[optB88-vdW] SnPtSSe3 (P3m1, no. 156): DOS within ~0.4 eV of EF = 0.175 states/eV per atom
[PBE+D3(BJ)] HfVTe4 (P2/m, no. 10), atomically thin sheet, 2-layer stack: DOS within ~0.2 eV of EF = 0.496 states/eV per atom, spin polarization around the Fermi energy = 54.35 %, highest spin magnetic moment among all atomic sites = 1.456 μB